| crystal | symmetry | system | theory | remark | result |
|---|---|---|---|---|---|
| MnFeNi2 | P4mm, no. 99 | (1 1 0) facet, film 3.5 angstroms in thickness | PBE | - | density of states within about 0.2 eV of the Fermi level 1.220 states/eV per atom; spin polarisation near the Fermi level -64.93 % |
| β1-NiZn | - | (1 1 0) facet, film 11.5 angstroms in thickness | PBEsol | doubtful | density of states within about 0.2 eV of the Fermi level 0.416 states/eV per atom |
| AuIn4 | Ccce | (110) surface, 5.6 Å film | PBEsol | doubtful | density of states within about 0.2 eV of the Fermi level 0.577 states/eV per atom |
| Au2In3Sn | R3m, no. 160 | - | PBE | - | density of states within about 0.2 eV of the Fermi level 0.389 states/eV per atom |